Computed values

- alpha-Al2O3 (space group R-3c), interstitial Rh, charge +3, atom: Al with 6 O at 1.86 to 1.91 Å, 1 Rh at 2.25 Å and 1 Al at 2.30 Å, part of the defect: r2SCAN QTAIM atomic charge of Al in the ground state 2.48 e, change in Al Bader charge relative to the perfect crystal -0.03 e
- aluminum nitride, defect pair of oxygen at the nitrogen position and germanium at the aluminum position, defect charge of 0: r2SCAN Bader charge on a single Al atom at 2.9 Å from the defect centre 2.41 e, Bader charge on a single N atom at 3.4 Å from the defect centre -2.41 e, Bader charge on a single N atom at 3.5 Å from the defect centre -2.41 e, Bader charge on a single N atom at 3.6 Å from the defect centre -2.40 e, Bader charge on a single N atom at 3.7 Å from the defect centre -2.40 e, average net Bader charge of 3 aluminum atoms at a distance of 4.1 Å from the defect centre 2.41 e
- bare, unpassivated (110) NiAl, surface Al atom (bonded to 6 Ni and 4 Al, and to N of the adsorbate; level with the adsorbate-free surface's top heavy atom) beside intact adsorbed Co(CO)3(NO), coverage = 1.08/nm2: r2SCAN on r2SCAN+rVV10 geometries Q_Bader of Al (ground state) 1.82 e, q_Bader(Al) with the core hole (hole charge included) 0.58 e
- monoclinic hafnium oxide (space group No. 14), defect pair of hydrogen in an interstitial position and aluminum at the hafnium position, charge -2, atom: Al with 6 O at 1.84 to 2.23 Å, part of the defect: r2SCAN QTAIM atomic charge of Al in the ground state 2.52 e
- Al atom inserted into amorphous Ru50Zr50, largest-void insertion with ionic relaxation, mean of the per-site values: r2SCAN (remark: a learned potential made the glass) Bader effective charge of Al at the easiest hop's saddle, positive for electron loss 0.97 e, Bader volume of Al at the saddle point of the lowest-barrier hop 11.5 Å³, magnetic moment of Al at the easiest hop's saddle 0.0 Bohr magnetons, minimum Al–neighbour separation at the saddle point of the most facile hop 2.39 Å
- bare, unpassivated (110) RuAl, surface Al atom (bonded to 6 Ru and 3 Al, and to S of the adsorbate; 0.2 Å below the adsorbate-free surface's top heavy atom) beside intact adsorbed thiophene, coverage = 1.00/nm2: r2SCAN on r2SCAN+rVV10 geometries (remark: at best metastable, as a reacted form is lower) Q_Bader of Al (ground state) 2.06 e, q_Bader(Al) with the core hole (hole charge included) 0.82 e
- am-InGaZnO4 with a surface OH concentration of 6.9 per nm², Al atom (in C4H10Al; bonded to 2 C, and to 2 O of the surface) of reacted AlEt3 (split into C4H10Al (on O) and C2H5 (on Ga)), coverage = 0.86/nm2: r2SCAN on r2SCAN+rVV10 geometries (remark: one small patch, and a learned potential made the glass; the surface is metastable, as it has a lower form; other products may be lower) Q_Bader of Al (ground state) 2.36 e, q_Bader(Al) with the core hole (hole charge included) 2.54 e, adsorbate's uptake of Bader electrons in response to core ionisation (overstates the charge transfer) 0.25
- low-cristobalite SiO2 (101) facet terminated by single silanols at 4.9/nm², Al atom (in CH3AlCl; bonded to C and Cl, and to 2 O of the surface) of the adsorbed product of the step O-H* + AlMe2Cl → O-AlMeCl* + CH4, coverage = 0.61/nm2: r2SCAN on r2SCAN+rVV10 geometries (remark: the product may have lower forms) Q_Bader of Al (ground state) 2.40 e, q_Bader(Al) with the core hole (hole charge included) 2.66 e, adsorbate's uptake of Bader electrons in response to core ionisation (overstates the charge transfer) 0.25